{"compound": "a free-standing (100) film of 6 cation layers cut from polar orthorhombic (Pca21) Hf0.5Zr0.5O2", "system": "polar axis c, Hf and Zr in alternate planes, 1×2 cell, bare, doped with 1 Zn for Hf and 1 O vacancy per 51 Å² cell, dopants in the outermost cation layer at the face with the lower vacuum level before doping", "method": "r²SCAN+rVV10", "remark": "this method missed its lab check; the doped film is only metastable with the dopants in the middle; includes a rearrangement of a face with the dopants in the middle", "dopant segregation energy referenced to the mid-film site, negative when segregation is favored [eV per Zn]": -1.676}